First-principles data

crystal  symmetry  case  method  remark  result
InSbTe$_3$  -  isolated sheet, +3% equibiaxial in-plane strain  DFT-PBE  doubtful  density of states within about 0.2 eV of the Fermi level 0.092 states/eV per atom
Bi$_3$Pt$_2$  P6$_3$/mmc  -  DFT (LDA)  -  density of states within about 0.2 eV of the Fermi level 0.477 states/eV per atom
rock-salt BiLu  -  under uniaxial strain of -0.8% in the [111] direction  DFT-PBEsol  -  density of states within about 0.2 eV of the Fermi level 0.152 states/eV per atom; mean Fermi velocity 7.620 10⁵ m/s; energy relative to the unstrained cell 0.422 meV/atom; uniaxial stress, positive in tension -0.506 GPa
NiCoTiSi$_6$  P3m1  -  DFT (LDA)  doubtful: the average over energy may be far from the value at the Fermi level itself, and can even change the other way  density of states within about 0.2 eV of the Fermi level 0.257 states/eV per atom
ordered AgCd$_{0.5}$Mg$_{0.5}$  Pmm2  lattice parameters set to Ag$_2$CdTl values  DFT-PBE  -  density of states within about 0.2 eV of the Fermi level 0.381 states/eV per atom
Sn$_2$Al$_2$FeMn  P$\bar{4}$m2  -  PW91  -  density of states within about 0.2 eV of the Fermi level 0.680 states/eV per atom; spin polarisation near the Fermi level -57.59 %; largest spin moment on one atom 2.088 μB
B2 AlCo  -  (110) plane strained biaxially by +0.5%  DFT-r2SCAN  -  density of states within about 0.2 eV of the Fermi level 0.364 states/eV per atom; mean Fermi velocity 3.216 10⁵ m/s; energy relative to the unstrained cell 0.771 meV/atom; mean in-plane stress, positive in tension 2.184 GPa
Zr$_5$CN$_4$  C2/m  (100) plane strained biaxially by +0.8%  DFT-r2SCAN  -  density of states within about 0.2 eV of the Fermi level 0.293 states/eV per atom; energy relative to the unstrained cell 2.371 meV/atom; mean in-plane stress, positive in tension 4.034 GPa
HfZrN2  P-6m2  -0.8% biaxial strain in the (0001) plane  TPSS  -  density of states within about 0.2 eV of the Fermi level 0.259 states/eV per atom
TiSnTaS6  P3m1  -1% biaxial strain in the (0001) plane  DFT (LDA)  -  density of states within about 0.2 eV of the Fermi level 0.269 states/eV per atom
TiGeS2Se2  -  sheet, at the lattice parameters of SnGeS2Se2  DFT-PBEsol  doubtful  density of states within about 0.2 eV of the Fermi level 0.318 states/eV per atom
CoFe$_7$  Cmmm  -  DFT-PBEsol  -  density of states within about 0.2 eV of the Fermi level 0.869 states/eV per atom; spin polarisation near the Fermi level 29.98 %; largest spin moment on one atom 2.361 μB